Simulation summary

## monoclinic HfO2 [P21/c], Al on Hf's site
DD-RSH-CAM results
remark: this method missed its lab check
highest stable charge state: 1 e
lower limit of the stable charge states: -1 e

## amorphous InGaZnO₄ generated with a cooling rate of 270 K/ps, O atom (bonded to 2 In, 1 Ga and 1 Zn; 3.57 Å from the defect) at an O vacancy holding two H (charge +2; as one H on metal and a hydroxyl; the missing O was bonded to 1 In, 1 Ga and 2 Zn; nearest metals Ga at 1.8 Å, Zn at 2.1 Å, In at 2.3 Å, Zn at 2.5 Å and Zn at 3.3 Å)
r2SCAN meta-GGA results
remark: such values missed their lab check; a learned potential made the glass
nuclear quadrupole coupling constant C_Q of ¹⁷O: 2.42 MHz
η (EFG): 0.76

## LiF bulk phase [Fm-3m], etch reaction LiF(s) + C2H6(g) → Li(C2H5)(g) + HF(g)
r2SCAN+rVV10 results
overall reaction energy, normalised to the number of atoms removed: 5.86 eV

## OH-terminated amorphous SiO₂ (4.1 OH nm⁻²), reaction Ru(PhEt)(Et-chd) → Ru(PhEt)* + Et-chd (with further changes of bonds; Ru(PhEt)(Et-chd) = (1-ethyl-1,4-cyclohexadiene)(ethylbenzene)ruthenium), A = 1.45 nm², P = 10 Pa
transition-state theory on optB88-vdW//r2SCAN+rVV10 results
remark: r2SCAN+rVV10 missed its lab check on sticking probabilities; a higher saddle may lie on the way; a lower path may exist; one patch of a glass that a learned potential made; other bonds change too; the adsorbed and transition states count from slightly different forms of the surface; the adsorbed product is no minimum; the products lie above the transition state; the slab has a lower form
log10 of the site-normalised net rate (s⁻¹) at 150 °C, parallel reactions not considered: -4.3
log10 of the site-normalised net rate (s⁻¹) at 250 °C, parallel reactions not considered: -1.8
log10 of the site-normalised net rate (s⁻¹) at 350 °C, parallel reactions not considered: -1.8
log10 of the site-normalised net rate (s⁻¹) at 450 °C, parallel reactions not considered: -1.8

## isolated Mo⁰–Tc⁰ atom pair, lowest electronic state found, unrestricted calculation
scalar-relativistic CCSD(T) results
remark: unlike r2SCAN's
number of spin-up minus spin-down electrons with the atoms 0.45 Å apart: 1
number of spin-up minus spin-down electrons with the atoms 0.5 Å apart: 1

## freestanding (011)-oriented monoclinic ZrO₂ (P21/c) thin film with a thickness of 8 cation layers, HCl adsorbed on both faces, 3 per 38 Å² on each
PBEsol on r2SCAN+rVV10 geometries results
remark: not checked against measurements; sensitive to the arrangement of H
abs(E_vac(top face) − E_vac(bottom face)): 0.00 eV

## dimerized Si(100) (2×1) with a monolayer of Cl, one on each dimer atom, F atom (bonded to Si of the surface; F-surface Si 1.64 Å) of reacted F2 (split into 2 × F (on Si)), adsorbate coverage of 0.85 per nm²
HSE06 ΔSCF on r2SCAN+rVV10 geometries results
remark: other products may be lower
F 1s core-electron binding energy (CEBE) from the adsorbate-free substrate's vacuum level on a scale anchored to one measured line: 691.73 eV

## gas-phase unimolecular decomposition of the SiF₄ cation to SiF₃ + F⁺
ωB97M-V//ωB97X-D3(BJ) results
remark: not checked against measurements; unsure, as CCSD(T) disagrees
fragmentation energy at 0 K: 9.33 eV

## the gas-phase reaction AlMe2(iBu) → AlHMe2 + Me2C=CH2
CCSD(T)//PBE0-D3(BJ) results
remark: the same calculation in ωB97M-V missed its lab check
ΔH‡ (298 K), one step: 108.9 kJ/mol

## amorphous In-Ga-Zn oxide (In:Ga:Zn = 1:2:1), H atom (no metal; nearest O at 2.44 and 2.65 Å; H at 0.748 Å) at an O vacancy holding two H (charge +1; as H2; the missing O was bonded to 1 In, 1 Ga and 1 Zn; nearest metals Ga at 2.0 Å, Zn at 2.0 Å, In at 2.9 Å, Ga at 3.1 Å and Ga at 3.2 Å)
HSE06 on r2SCAN geometries results
remark: a learned potential made the glass; this form is never the stable one in HSE06
s-projected atomic spin population (PAW sphere): 0.010 electrons

## wurtzite gallium nitride [No. 186], Al_Ga–Fᵢ, charge +1, Cs symmetry, local vibrational mode: the 2nd highest of 7
RPBE at r2SCAN's lattice results
remark: may lie within the host's longitudinal optical band
harmonic wavenumber ν̃: 767 cm-1

## amorphous Al2O3 with 7.2 OH per nm², bis(tert-butylimido)bis(dimethylamido)molybdenum adsorbed on a full inhibitor layer of butylphosphonic acid (bound by BuPO3H2 + OH* → PC4H10O3* + H2O; 5.4 per nm²), less one molecule per cell,, 1.11 nm² cell
rev-vdW-DF2//r2SCAN+rVV10 results
remark: not checked against measurements; crowded by its periodic images; one patch of a glass that a learned potential made; the reference layer relaxed to a lower form; the slab has a lower form
molecular E_ads, negative for exothermic adsorption: -0.78 eV